Simulation summary

ZrTiI4 (Cm), sheet, 1 layer | HSE06+D3 | ionization potential (IP) 4.40 eV
ordered Mg$_{0.5}$Zn$_{0.5}$Se(100) surface (Pmn2$_{1}$), 4.1 Å thick | HSEsol | ionization potential (IP) 6.80 eV
ordered Mg$_{0.5}$Zn$_{0.5}$O(100) surface (P4/nmm), 9.0 Å thick | PBEsol+U | ionization potential (IP) 5.08 eV
KAsSeO$_{6}$(11$\bar{2}$0) surface (P312), 4.8 Å thick | HSE06 | ionization potential (IP) 7.87 eV
half-Heusler CoNbGe(110) surface, 18.0 Å thick | r2SCAN | ionization potential (IP) 4.31 eV
ScSbS$_{3}$ (P2$_{1}$/m), 2D sheet, 2-layer-thick film | r2SCAN+rVV10 | ionization potential (IP) 5.74 eV
hexagonal LaBr$_{3}$(0001) surface, 6.7 Å thick | PBEsol | ionization potential (IP) 6.42 eV
FrZnAs (P-6m2), (11-20) surface, 10.6 Å film | r2SCAN | ionization potential (IP) 3.26 eV
Bi$_{2}$Sb$_{4}$S$_{3}$Te$_{6}$ (Cm), 2D sheet, 2-layer-thick film | HISS (remark: doubtful) | ionization potential (IP) 5.43 eV
Al$_{3}$InP$_{2}$Sb$_{2}$(11$\bar{2}$0) surface (R3m), 10.5 Å thick | LDA | ionization potential (IP) 5.24 eV
Mg$_{3}$S$_{2}$Se(010) surface (Cc), 12.2 Å thick | SCAN+rVV10 | ionization potential (IP) 6.58 eV
Bi2AsS2 (C2/m), (010) surface, 6.1 Å film | HSE06 | ionization potential (IP) 5.33 eV
GaAl$_{2}$P$_{2}$As(010) surface (Imm2), 5.9 Å thick | rev-vdW-DF2 | ionization potential (IP) 5.63 eV
ZnSnTe$_{2}$, V$_\text{Te}^{×}$ (next to 3 Sn) in a sheet, 36-atom supercell | HSE06 (remark: doubtful) | ionization potential (IP) 5.71 eV
InGa4PAs4 (R3m), (11-20) surface, 4.0 Å film | PBEsol | ionization potential (IP) 5.29 eV
Nd$_{2}$O$_{2}$S(11$\bar{2}$0) surface (P$\bar{3}$m1), 3.9 Å thick | PBEsol+SOC | ionization potential (IP) 3.40 eV